Computed values

Within rev-vdW-DF2, Co_5 on bare Si(100)-p(2×2) featuring buckled surface dimers, no passivation (lowest total energy among the structures sampled, no cluster-surface reaction) (remark: the same calculation in r2SCAN+rVV10 missed its lab check; an atom lies within the surface; the intact adatom is only metastable; rests on an intact structure that is metastable against reacting with the surface) is found to have an energy gain per atom on clustering of isolated adatoms (positive if clustering is favourable) of 0.38 eV.
Mo_4/GaN(10-10) (clean surface) (lowest total energy among the structures sampled, no cluster-surface reaction) was studied in PBEsol (remark: the same calculation in r2SCAN+rVV10 missed its lab check; the intact adatom is only metastable; rests on an intact structure that is metastable against reacting with the surface), where its energy gain per atom on clustering of isolated adatoms (positive if clustering is favourable) equals 1.51 eV and its energy cost of splitting off one atom as an isolated adatom equals 2.15 eV.
Within PBEsol on rescaled r2SCAN geometries, phosphorus trapped by the rhodium vacancy in rhodium silicide in No. 62 (5 Rh and 3 Si neighbouring P, after migration of one Si from its own sublattice to that of Rh, energy to create the vacancy included, P supplied by PH3 liberating H2, Rh removed to a pure Rh reservoir) (remark: not checked against measurements) is found to have a solution energy without ZPE correction of 2.80 eV and an energy of solution corrected for zero-point vibrations using r2SCAN frequencies of 2.63 eV.
The reaction C5H5* + H* → CpH (ligand's removal by adsorbed hydrogen; following CpH → C5H5* + H*) on bare Pt(111) (1.07 nm² cell) was studied in r2SCAN+rVV10 (remark: its electronic state is in doubt), where its q_B(reacting H, TS) equals 0.04 e.